* H-covered Si(110) with one adatom bound to each topmost Si, etch step (*Si)(*SiH)SiBr2 → the surface without it + SiBr2(g) (SiBr2 leaving; once the site has reacted with 1 HBr), 1.25 nm² supercell: r²SCAN+rVV10 change in the cell's outward dipole (after the step, with any gaseous product gone, from the surface before the step) 0.20 e Å
* unpassivated surface of amorphous Al2O3, etch step CHF3(g) → CF2 (near the surface, with no covalent bond to it) + F (on 1 Al) + H (on 1 O) (CHF3 breaking its C-F bond), 1.11 nm² supercell: HSE06-D3(BJ)//r²SCAN+rVV10 (remark: not checked against measurements; one patch of a glass that a learned potential made) adsorption energy before reaction (negative if bound) -0.52 eV, reaction energy (from the separated reactants to the product) -0.17 eV
* lone W adatom on 3% biaxially compressed Cu(110): transition-state theory on r²SCAN+rVV10 (remark: not checked against measurements; the adatom is metastable, as it's lower once it enters or rearranges the surface; the adatom is partly embedded, or the surface buckles under it; the prefactor is assumed, and may be tenfold off) rate per path of exchange with a surface atom (25 °C) 2.7e+10 s⁻¹, rate per path of exchange with a surface atom (100 °C) 8.1e+10 s⁻¹, rate per path of exchange with a surface atom (250 °C) 2.8e+11 s⁻¹
* H GB diffusion in fcc Ir (along the Σ3(111)[1-10] STGB): RPBE (remark: the same calculation in r2SCAN missed its lab check) migration barrier of the interstitial H (along [1-10]) 0.29 eV, migration barrier of the interstitial H (along [11-2]) 0.29 eV